At the LDA level, a neutral N antisite on the Si site in β-N₄Si₃ (P6₃/m) (cell size N_atoms = 28) (remark: doubtful) shows a net spin magnetisation per cell of 0.273 μB and a highest spin moment of any atom of 0.086 μB.
At the PBEsol level, a neutral vacant P site (next to 1 Ga and 3 In) in Ga₂InP₃ (P3m1) (cell size N_atoms = 24) (remark: doubtful: the moment doesn't fit the electron count, so bands are partly filled on this k-mesh) shows a net spin magnetisation per cell of 0.776 μB and a highest spin moment of any atom of 0.085 μB.
At the PBE+D3(BJ) level, a B-on-Ge substitution in BeGeS₃ (R3m) (1 of 7 replaced) shows a net spin magnetisation per cell of 1 μB and a highest spin moment of any atom of 0.091 μB.
At the PBEsol level, Sb substituting for Si in TiSiC2 (R3m) (1 in 7) (remark: doubtful: the moment doesn't fit the electron count, so bands are partly filled on this k-mesh) shows a net spin magnetisation per cell of 0.553 μB and a highest spin moment of any atom of 0.038 μB.